First-principles data

Zn3Ge3P3SbAs2 [Cm]
functional: r2SCAN+SOC
remark: doubtful: it includes the strain energy of another functional's geometry
energy relative to the composition-weighted average of ZnGePAs and ZnGePSb in their R3m forms: 0.657 meV/atom